Calculated properties

When monoclinic Hg2Mo2TeO9 (P21/c) is calculated with r2SCAN, the Hg 5d orbital occupancy per atom is 9.9, the centre of gravity of the occupied Hg 5d states with respect to the top of the valence band is -5.44 eV, the Mo 4d orbital occupancy per atom is 3.4, the centre of gravity of the occupied Mo 4d states with respect to the top of the valence band is -4.76 eV, the Te 5s orbital occupancy per atom is 1.4 and the centre of gravity of the occupied Te 5s states with respect to the top of the valence band is -8.57 eV.

When monoclinic La6As5S (C2/m) is calculated with r2SCAN+rVV10, the bare conduction-electron plasma energy E_p is 2.85 eV, the smallest eigenvalue of the unscreened plasma frequency tensor is 2.79 eV, the energy of the lowest-lying plasmon is 0.88 eV, the optical transparency window width ΔE above the plasmon is 0.42 eV, the solar absorptance at zero transmittance is 67 % and the T_lum (film thickness 10 nm) is 48 %.